DFT results

| crystal | symmetry | case | method | electron affinity (EA) [eV] |
|---|---|---|---|---|
| Cs2Sb2Al2O7 | P-3m1 | (10-11) surface, 8.7 Å film | HSE06 | 2.04 |